r2SCAN predicts that the (110) surface of InP in No. 216 (18.8 Å slab model cleaved across an interlayer gap of 2.09 Å, relaxed with (1×1) periodicity, each face ending in In and P, P atom nearest the vacuum) has a vertical shift from the bulk lattice site (positive towards the vacuum) of 0.22 angstrom, an in-plane displacement from the bulk position of 0.17 angstrom, a QTAIM atomic charge of -0.81 e and a minimum P-In distance of 2.513 angstrom.
PBEsol gives the step running along [01-1] that results from misorientation towards (111) on the (211) surface of Mo in No. 229 (Mo atom coordinated by 10 atoms within 3.25 Å, non-reconstructed (855) vicinal with single-height steps separating terraces of width 11.7 Å) an outward displacement from the bulk position normal to the vicinal surface of -0.07 angstrom, an average bond length change relative to bulk of -1.6 % and a centroid of the occupied d-projected DOS with respect to E_F of -2.52 eV.